DFT results

Ag7P3PbS12 (space group P2_1/c), r2SCAN-optimized structure by HSE06 hybrid DFT (remark: it relaxed far from the starting structure) → computed band gap 2.66 eV [measured: Ag7P3PbS12 (monoclinic): band gap = 2.09 eV]